Calculated properties

KBiO2 (C2/c), Si substituting for Bi, 1 in 8 by PBEsol => substitution energy -2.89 eV
CrCoGe (P6₃/mmc), Si-on-Ge substitution (Si_Ge), on 1 of 12 sublattice sites by SevenNet-l3i5 (machine-learned potential) => substitution energy -0.83 eV